DFT results

1. Re at the [001] Σ13 (510) symmetric tilt grain boundary in bcc Mo, most open Mo substitutional site, solute coverage 1/0.76 nm⁻²: r2SCAN (remark: this method missed its lab check) segregation energy ΔE_seg from a bulk Mo substitutional site (negative if bound) 0.20 eV